r2SCAN and HSE06 gives pyrochlore Zr₂Gd₂O₇ a static dielectric constant ε_0 of 39.2. Experiment gives it a static permittivity of 33 (pyrochlore). r2SCAN + spin-orbit coupling gives conduction electrons in Zn₄P₆S₁₈ (space group C2/m) a Seebeck coefficient α for a doping density of 1e+18/cm³ at 300 K of -629 μV K⁻¹, a Seebeck coefficient α for a doping density of 1e+19/cm³ at 300 K of -431 μV K⁻¹, a Seebeck coefficient α for a doping density of 1e+20/cm³ at 300 K of -233 μV K⁻¹ and a Seebeck coefficient α for a doping density of 1e+21/cm³ at 300 K of -40 μV K⁻¹.